r²SCAN+U gives Rb$_{2}$CoTe$_{3}$O$_{12}$ [P$\bar{1}$] a maximum local moment m$_{max}$ of 0.95 μB, a saturation magnetization of 0.00 T and an energy by which FM order is favored over the best competing order of -1 meV per magnetic atom. r²SCAN+U+rVV10 predicts that Fe$_{9}$Si$_{12}$B$_{3}$O$_{40}$NH$_{8}$ [P1] (remark: the magnetic order is undecided) has a maximum local moment m$_{max}$ of 3.46 μB, a saturation magnetization of 0.41 T and an energy by which FM order is favored over the best competing order of 0.0 meV per magnetic atom. r2SCAN meta-GGA predicts that Mn2Al3Si2 [Cm] has a maximum local moment m$_{max}$ of 0.94 μB, a saturation magnetization of 0.00 T, a magnitude of the spin polarization at the Fermi level of 0.00 % and an energy by which FM order is favored over the best competing order of -9 meV per magnetic atom. r²SCAN0 gives Ca$_{15}$CuO$_{16}$ [C2/m] (remark: the magnetic order is undecided) a maximum local moment m$_{max}$ of 0.78 μB, a saturation magnetization of 0.00 T and an energy by which FM order is favored over the best competing order of 0.0 meV per magnetic atom. r2SCAN meta-GGA predicts that Li$_{2}$Zn$_{5}$RuMo$_{16}$O$_{56}$ [P1] (remark: the magnetic order is undecided) has a maximum local moment m$_{max}$ of 1.98 μB, a saturation magnetization of 0.03 T and an energy by which FM order is favored over the best competing order of 0.0 meV per magnetic atom. r2SCAN meta-GGA gives MnAl$_{2}$Ge [Cmcm] a maximum local moment m$_{max}$ of 1.91 μB, a saturation magnetization of 0.00 T, a magnitude of the spin polarization at the Fermi level of 0.00 % and an energy by which FM order is favored over the best competing order of -146 meV per magnetic atom. r2SCAN meta-GGA predicts that Ta$_{3}$Fe$_{5}$Be$_{2}$ [P4/mbm] has a maximum local moment m$_{max}$ of 1.61 μB, a saturation magnetization of 0.08 T, a magnitude of the spin polarization at the Fermi level of 4 % and an energy by which FM order is favored over the best competing order of -40 meV per magnetic atom. r2SCAN meta-GGA predicts that Ba$_{3}$GaO [Pm$\bar{3}$m] has a maximum local moment m$_{max}$ of 0.32 μB, a saturation magnetization of 0.05 T, a magnitude of the spin polarization at the Fermi level of 39 % and an energy by which FM order is favored over the best competing order of 15 meV per magnetic atom.